DFT results

Crystal; Case; Method; Widest N–Si–N angle [deg]
gaseous SiEt(NMe2)3⁺; doublet, cation of: tris(dimethylamino)(ethyl)silane; ωB97X-D3(BJ); 110